{"compound": "RbScC2S4O2", "space_group": "P-1", "method": "PBEsol", "θD from elastic constants [K]": 259.3}